{"compound": "the gas-phase ligand exchange IrF6 + AlH3 → IrHF5 + AlH2F", "method": "PBE0-D3(BJ)//ωB97X-D3(BJ)", "remark": "not checked against measurements; strong spin-orbit coupling is left out", "ΔHr(T = 298 K) [kJ/mol]": -194.5}
{"compound": "gas-phase protolysis Ru(EtCp)2 + N2H4 → Ru(NH2NH)(EtCp) + EtCpH", "system": "EtCpH: 1-ethylcyclopentadiene", "method": "PW6B95-D3(BJ)//ωB97X-D3(BJ)", "remark": "the same calculation in ωB97M-V missed its lab check on transition metals' reaction enthalpies", "ΔHr(T = 298 K) [kJ/mol]": 236.0}
{"compound": "gas-phase reaction Rh(Me-amd)3 + NH3 → Rh(NH2)(Me-amd)2 + HMe-amd", "system": "Me-amd: N,N'-dimethylacetamidinato", "method": "PBE0-D3(BJ)", "remark": "not checked against measurements", "298 K reaction enthalpy [kJ/mol]": 119.4, "reaction entropy ΔSr (298 K, 1 bar) [J/(mol K)]": 33}
{"compound": "gas-phase reaction C2H6 → C2H5 + H", "method": "optB88-vdW//PBE0-D3(BJ)", "remark": "not checked against measurements", "ΔHr(T = 298 K) [kJ/mol]": 414.0}
{"compound": "gas-phase protolysis Hf(N(CH3)2)4 + HCl → Hf(N(CH3)2)3Cl + HN(CH3)2", "method": "PW6B95-D3(BJ)//ωB97X-D3(BJ)", "remark": "the same calculation in ωB97M-V missed its lab check on transition metals' reaction enthalpies", "ΔHr(T = 298 K) [kJ/mol]": -119.5}
{"compound": "gas-phase reaction Y(acac)3 + H2O → Y(OH)(acac)2 + Hacac", "system": "acac: acetylacetonato", "method": "r2SCAN-D4//PBE0-D3(BJ)", "remark": "not checked against measurements", "298 K reaction enthalpy [kJ/mol]": 86.7}
{"compound": "gas-phase reaction MoOF4 + SiH3OH → MoO(OSiH3)F3 + HF", "system": "second reactant: a molecular model of a lone silanol, in its smallest model; surface modeled: silica", "method": "r2SCAN-D4//ωB97X-D3(BJ)", "remark": "not checked against measurements", "ΔHr(T = 298 K) [kJ/mol]": 3.5}
{"compound": "gas-phase reaction cyclo[C(CH2CH3)CH2CH2CHCHCH] → cyclo[C(CHCH3)CH2CHCHCHCH] + H2", "method": "RPBE//PBE0-D3(BJ)", "remark": "not checked against measurements", "ΔHr(T = 298 K) [kJ/mol]": 75.3}
{"compound": "the gas-phase reaction AlH2(iPr-amd) → AlH2(CH3) + CH3CH(CH3)NCNCH(CH3)CH3", "system": "iPr-amd: N,N'-diisopropylacetamidinate", "method": "PBE0-D3(BJ)", "remark": "not checked against measurements", "ΔHr(T = 298 K) [kJ/mol]": 274.8, "reaction entropy ΔS at T = 298 K and p = 1 bar [J/(mol K)]": 203}
{"compound": "homogeneous gas reaction in which MoCl4 and SiH2Cl2 swap ligands to yield MoHCl3 and SiHCl3", "method": "PBE0-D3(BJ)//ωB97X-D3(BJ)", "remark": "not checked against measurements", "ΔHr(T = 298 K) [kJ/mol]": 13.2}
{"compound": "gas-phase reaction B(OiPr)3 + NH3 → B(NH2)(OiPr)2 + iPrOH", "method": "ωB97M(2)//PBE0-D3(BJ)", "remark": "not checked against measurements", "298 K reaction enthalpy [kJ/mol]": 41.7}
{"compound": "the gas-phase ligand exchange SiH2Cl2 + SiH2Cl2 → SiHCl3 + SiH3Cl", "method": "PBE0-D3(BJ)//ωB97X-D3(BJ)", "remark": "not checked against measurements", "ΔHr(T = 298 K) [kJ/mol]": 0.0}
{"compound": "the gas-phase reaction Ru(Me-amd)3 + H2O → Ru(OH)(Me-amd)2 + HMe-amd", "system": "Me-amd: N,N'-dimethylacetamidinato", "method": "r2SCAN-D4//PBE0-D3(BJ)", "remark": "not checked against measurements", "298 K reaction enthalpy [kJ/mol]": 94.6}
{"compound": "gas-phase reaction Al(CH2CHCH2)(N(CH3)2)2 → Al(CH2CHCH)(N(CH3)2) + HN(CH3)2", "method": "r2SCAN-D4//PBE0-D3(BJ)", "remark": "not checked against measurements", "ΔHr(T = 298 K) [kJ/mol]": 168.3}
{"compound": "oxidative addition PtCl2(CO)(g) + HCl(g) → PtHCl3(CO)(g)", "method": "PBE0-D3(BJ)//ωB97X-D3(BJ)", "remark": "the same calculation in ωB97M-V missed its lab check on transition metals' reaction enthalpies", "ΔHr(T = 298 K) [kJ/mol]": 0.2}
{"compound": "protonolysis reaction GaF3(g) + N2H4(g) → Ga(NH2NH)F2(g) + HF(g)", "method": "PBE0-D3(BJ)//ωB97X-D3(BJ)", "ΔHr(T = 298 K) [kJ/mol]": 26.4}
{"compound": "the gas-phase reaction SiEt(NMe2)3 → SiH(NMe2)3 + C2H4", "method": "PBE0-D3(BJ)", "remark": "not checked against measurements", "298 K reaction enthalpy [kJ/mol]": 140.6, "reaction entropy ΔSr (298 K, 1 bar) [J/(mol K)]": 157}
{"compound": "the gas-phase protolysis NbCl5 + HN(CH3)2 → Nb(N(CH3)2)Cl4 + HCl", "method": "PW6B95-D3(BJ)//ωB97X-D3(BJ)", "remark": "the same calculation in ωB97M-V missed its lab check on transition metals' reaction enthalpies", "ΔHr(T = 298 K) [kJ/mol]": -3.0}
{"compound": "the gas-phase silylation SiH3N(CH3)2 + SiHCl3 → CH3N(CH3)SiH2SiCl3 + H2", "method": "PBE0-D3(BJ)//ωB97X-D3(BJ)", "remark": "not checked against measurements", "ΔHr(T = 298 K) [kJ/mol]": -6.9}
{"compound": "gas-phase ligand exchange Pt(MeCp)(CH3)3 + SiH2I2 → Pt(MeCp)(CH3)2I + SiH2ICH3", "method": "PBE0-D3(BJ)//ωB97X-D3(BJ)", "remark": "not checked against measurements", "ΔHr(T = 298 K) [kJ/mol]": -47.8}
{"compound": "gas-phase reaction Ga(NiPr2)3 → Ga(NHiPr)(NiPr2)2 + propene", "method": "r2SCAN-D4//PBE0-D3(BJ)", "remark": "not checked against measurements", "298 K reaction enthalpy [kJ/mol]": 42.0}
{"compound": "the gas-phase oxidative addition Rh(MeCp) + Si2H6 → Rh(MeCp)(SiH3)2", "method": "CCSD(T)//ωB97X-D3(BJ)", "remark": "the same calculation in ωB97M-V missed its lab check on transition metals' reaction enthalpies", "ΔHr(T = 298 K) [kJ/mol]": -242.4}
{"compound": "gas-phase reaction SiH3Cl → SiH3 + Cl", "method": "r2SCAN+rVV10//PBE0-D3(BJ)", "remark": "not checked against measurements", "ΔHr(T = 298 K) [kJ/mol]": 444.1}
{"compound": "gas-phase reaction CH3N(CH3)CH2CH2NCH2 → CH3N(CH2)CH3 + CH2NCH2", "method": "ωB97M(2)//PBE0-D3(BJ)", "remark": "not checked against measurements", "ΔHr(T = 298 K) [kJ/mol]": 291.6}
{"compound": "gas-phase abstraction Ru(PhEt)(chd) + CH3 → Ru(cyclo[C(CHCH3)CHCHCHCHCH])(chd) + CH4", "system": "PhEt: ethylbenzene, chd: 1,3-cyclohexadiene", "method": "ωB97M-V//ωB97X-D3(BJ)", "remark": "this method missed its lab check on transition metals' reaction enthalpies", "ΔHr(T = 298 K) [kJ/mol]": -60.4, "ΔGr at 1 bar and 100 °C [kJ/mol]": -59.9, "ΔGr at 1 bar and 200 °C [kJ/mol]": -59.8, "ΔGr at 1 bar and 300 °C [kJ/mol]": -59.7, "ΔGr at 1 bar and 400 °C [kJ/mol]": -59.5}
{"compound": "gas-phase reaction Ru(dmpd)2 → Ru(CH3C(CH2)CHC(CH2)CH2) + Hdmpd", "system": "Hdmpd: 2,4-dimethyl-1,3-pentadiene, dmpd: 2,4-dimethylpentadienyl", "method": "CCSD(T)//PBE0-D3(BJ)", "remark": "not checked against measurements", "ΔHr(T = 298 K) [kJ/mol]": 422.3}
{"compound": "gas-phase reaction CoCp2 + H2O → CoCp(OH) + CpH", "method": "PBE0-D3(BJ)", "remark": "not checked against measurements; a ground state's spin is unsure", "298 K reaction enthalpy [kJ/mol]": 93.2, "reaction entropy ΔSr (298 K, 1 bar) [J/(mol K)]": 57}
{"compound": "gas-phase reaction SiMe3(NEtMe) → SiMe3(NHMe) + C2H4", "method": "CCSD(T)//PBE0-D3(BJ)", "remark": "not checked against measurements", "298 K reaction enthalpy [kJ/mol]": 72.5}
{"compound": "gas-phase ligand exchange via proton transfer TiBr4 + HN(CH3)2 → Ti(N(CH3)2)Br3 + HBr", "method": "PBE0-D3(BJ)//ωB97X-D3(BJ)", "remark": "the same calculation in ωB97M-V missed its lab check on transition metals' reaction enthalpies", "ΔHr(T = 298 K) [kJ/mol]": 28.7}
{"compound": "Ti(CH3)Cl2 + HCl abstraction channel of the gas-phase H + Ti(CH3)Cl3 reaction", "method": "PBE0-D3(BJ)//ωB97X-D3(BJ)", "remark": "the same calculation in ωB97M-V missed its lab check on transition metals' reaction enthalpies", "ΔHr(T = 298 K) [kJ/mol]": -20.5}
{"compound": "the gas-phase reaction CH3CH(CH3)CH3 → CH3C(CH2)CH3 + H2", "method": "rev-vdW-DF2//PBE0-D3(BJ)", "remark": "not checked against measurements", "ΔHr(T = 298 K) [kJ/mol]": 106.8}
{"compound": "gas-phase reaction WCl5 + Si(NH2)3 → WCl4 + SiCl(NH2)3", "system": "second reactant: a molecular model of a K centre, which is a threefold Si with an unpaired electron; surface modeled: silicon nitride", "method": "r2SCAN-D4//ωB97X-D3(BJ)", "remark": "not checked against measurements; the pair has a much lower bound form, so the molecule may stay on the site instead; strong spin-orbit coupling is left out", "ΔHr(T = 298 K) [kJ/mol]": -216.5}